DFT results

Q: What does RPBE give for a Si dangling bond (backed by three N) near the interface of Si3N4 on the polar faces of Al0.25Ga0.75N (1.0 Å into the amorphous Si3N4 from interface 2, the N face, (000-1), of Al0.25Ga0.75N against Si3N4, total charge 0, reaction: Si-H → bare Si + H on a nearby anion) (remark: one path at one site in one model; not checked against measurements)?
A: The reaction energy, ΔE is 1.33 eV.